First-principles data

Q: What does r²SCAN give for the (0001) surface of TaRh3 (R-3m) (11.0 Å film)?
A: The E_vac − E_F is 4.9 eV.

Task: estimate the HSE result for BaGa2Ge2(110) (Cmcm) (12.2-Å-thick slab).
Answer: E_vac − E_F 3.1 eV

Q: What does HSEsol give for Al3Y4Zn(110) (P4/mmm) (12.4-Å-thick slab)?
A: The E_vac − E_F is 3.6 eV.

Task: estimate the HSE result for Mg5Pd6Sn(001) (P2/m) (19.9-Å-thick slab).
Answer: E_vac − E_F 4.1 eV

Task: estimate the HSE12s result for Mo8Ta(110) (I4/mmm) (13.3-Å-thick slab).
Answer: E_vac − E_F 4.5 eV

Task: estimate the vdW-DF-C09 result for GaIr2Zn(110) (P4/mmm) (10.6-Å-thick slab).
Answer: E_vac − E_F 5.1 eV

Task: estimate the GGA-PBEsol result for Ag4RuY5(101) (P4/mmm) (10.3-Å-thick slab).
Answer: E_vac − E_F 3.5 eV

Task: estimate the HSE result for AlMg4Sn(101) (P4/mmm) (15.4-Å-thick slab).
Answer: E_vac − E_F 3.7 eV

Task: estimate the HSE result for the (10-10) surface of Y3CuAl5 (P-62m) (18.1 Å film).
Answer: E_vac − E_F 3.3 eV

Task: estimate the r2SCAN+rVV10 result for CoNi3Pt2(010) (Cm) (5.3-Å-thick slab) (remark: doubtful: the cells may differ in a second way, such as a distortion that only some of them made, so their differences needn't come from the stated change).
Answer: E_vac − E_F 4.9 eV

Q: What does GGA-PBEsol give for the (110) surface of CrB-type YGe (Cmcm) (11.8 Å film)?
A: The E_vac − E_F is 2.4 eV.

Q: What does HSE give for Co5Ir(10-10) (P-62m) (11.3-Å-thick slab)?
A: The E_vac − E_F is 4.3 eV.

Task: estimate the GGA-PBEsol result for AlGdPd(10-10) (P-62m) (18.5-Å-thick slab).
Answer: E_vac − E_F 2.9 eV

Q: What does GGA-PBEsol give for Co2Fe6N(101) (I4/mmm) (16.5-Å-thick slab)?
A: The E_vac − E_F is 4.9 eV.

Q: What does HISS give for the (010) surface of YbPd2Si (Pnma) (10.3 Å film)?
A: The E_vac − E_F is 3.7 eV.

Task: estimate the HISS result for SnTiZr(100) (I4/mmm) (4.0-Å-thick slab) (remark: doubtful).
Answer: E_vac − E_F 3.9 eV

Q: What does HISS give for GeNi5(100) (C2/m) (14.7-Å-thick slab) (remark: doubtful: the run may have ended in a false, metastable or unconverged electronic or spin state)?
A: The E_vac − E_F is 4.1 eV.

Q: What does r²SCAN give for Au8Ge(110) (I4/mmm) (12.3-Å-thick slab)?
A: The E_vac − E_F is 4.9 eV.

Q: What does r2SCAN+SOC give for Nb4Pt3Rh(110) (P4/mmm) (3.9-Å-thick slab)?
A: The E_vac − E_F is 4.3 eV.

Task: estimate the GGA-PBEsol result for the (100) surface of SrIn8 (I4/mmm) (19.6 Å film) (remark: doubtful: the cells may differ in a second way, such as a distortion that only some of them made, so their differences needn't come from the stated change).
Answer: E_vac − E_F 3.9 eV

Task: estimate the r²SCAN result for the (11-20) surface of CoPdCuSn (P3m1) (7.8 Å film).
Answer: E_vac − E_F 4.5 eV

Task: estimate the r²SCAN result for InNi2Sn2(100) (Pmmn) (6.6-Å-thick slab).
Answer: E_vac − E_F 4.5 eV

Q: What does DFT-LDA give for an ultrathin sheet of Pd5Se2Sn (I4/mmm) (2-layer slab)?
A: The E_vac − E_F is 5.0 eV.

Task: estimate the GGA-PBEsol result for Ga3Ge2IrMg3(10-10) (P-62m) (11.8-Å-thick slab).
Answer: E_vac − E_F 3.9 eV

Task: estimate the SG4 result for CHf2Zn(11-20) (R-3m) (4.9-Å-thick slab).
Answer: E_vac − E_F 3.5 eV

Q: What does r2SCAN+D3(BJ)-ATM give for AlIn2N3(11-20) (P-3m1) (9.4-Å-thick slab)?
A: The E_vac − E_F is 4.6 eV.

Task: estimate the MS0 result for CoW(11-20) (R-3m) (8.0-Å-thick slab).
Answer: E_vac − E_F 4.2 eV

Task: estimate the GGA-PBEsol result for the (100) surface of vanadium dioxide (VO2) (I4/m) (15.0-Å-thick slab).
Answer: E_vac − E_F 5.6 eV
As measured, VO2 (P21/c) has a work function of 4.81 eV.

Task: estimate the GGA-PBEsol result for the (110) surface of MoPd8 (I4/mmm) (11.6 Å film).
Answer: E_vac − E_F 5.0 eV

Q: What does GGA-PBEsol give for Fe3Ge(311) (Pm-3m) (5.4-Å-thick slab)?
A: The E_vac − E_F is 4.4 eV.

Q: What does r²SCAN give for Ge_Ga (next to 1 In and 3 S) in a sheet of Ga2In2S3Se (dopant: Ge, 25%) (remark: doubtful)?
A: The E_vac − E_F is 4.6 eV.

Task: estimate the r²SCAN result for MnV4W3(110) (P4/mmm) (6.4-Å-thick slab).
Answer: E_vac − E_F 4.9 eV